Simulation summary

rhombohedral C2Li2MgO6 (R-3) was studied in rSCAN, where its enthalpy of formation equals -2.14 eV per atom. Within HSE06, Li6WO6 (R-3) is found to have an enthalpy of formation of -2.20 eV per atom.